DFT results

A Ti atom occupying a Ta lattice site (Ti_Ta) (next to 12 Co, 1 Ta and 3 W) in Ta3WCo8 intermetallic (P3m1, No. 156) (1 of 9 replaced) was studied in r²SCAN, where its DOS within ~0.4 eV of EF equals 1.372 states/eV per atom.
Within PBEsol, a neutral Hf vacancy (V_Hf) in HfTiIr4Zn2 intermetallic (P4/mmm, No. 123) (32 atoms/cell) is found to have a DOS within ~0.4 eV of EF of 0.335 states/eV per atom.
Within HSE06, Co2Ga2Ge (cobalt gallium germanide) (P-3m1, No. 164) is found to have a DOS within ~0.4 eV of EF of 0.448 states/eV per atom.
Within HSE06, a neutral Ta vacancy (Vac_Ta) in Ta2V3W intermetallic (R-3m, No. 166) (24 atoms/cell) is found to have a DOS within ~0.4 eV of EF of 0.711 states/eV per atom.
Neutral interstitial Sc (Sc_i) in Sc6PtBi2 intermetallic (P31m, No. 157) (27 atoms/cell) was studied in PBEsol, where its DOS within ~0.4 eV of EF equals 1.003 states/eV per atom.
Sr2Sc2Bi2S (strontium scandium bismuth sulfide) (I4/mmm, No. 139) was studied in HISS, where its DOS within ~0.4 eV of EF equals 0.780 states/eV per atom.
Within r2SCAN+rVV10, a Ba atom occupying a Sr lattice site (Ba_Sr) in SrCuBi intermetallic (P4/nmm, No. 129) (doped with 25% barium) is found to have a DOS within ~0.4 eV of EF of 0.099 states/eV per atom.
A neutral Co vacancy (V_Co) (site 3 of 4) in Zr3Co8Ni intermetallic (Cm, No. 8) (36 atoms/cell) was studied in HSE06, where its DOS within ~0.4 eV of EF equals 0.404 states/eV per atom, its spin polarisation in the vicinity of the Fermi level equals 11.81 %, its cell spin magnetic moment equals 35.18 μB and its maximum site-projected spin moment equals 2.003 μB.